{"formula": "gas-phase protolysis Pt(CH3)3Cp + HCOOH → Pt(HCOO)(CH3)3 + CpH", "xc": "PBE0-D3(BJ)//ωB97X-D3(BJ)", "remark": "the same calculation in ωB97M-V missed its lab check on activation energies; part of the path wasn't followed, so the barrier may be higher", "Δ‡H at 298 K (singlet PES, referenced to separated reactants) [kJ mol⁻¹]": 57.9}